Simulation summary

formula  space group  method  remark  ω_max(Γ) [1/cm]
RbK3Na2Sb2  P3m1, no. 156  MACE-MPA-0 (machine-learned potential)  without LO-TO splitting  145
MgLi2SiTe4  I-42m, no. 121  r²SCAN  without LO-TO splitting  382